{"compound": "AgGeLa3Se7", "space_group": "P6_3, no. 173", "method": "r2SCAN", "static dielectric constant κ": 16.2}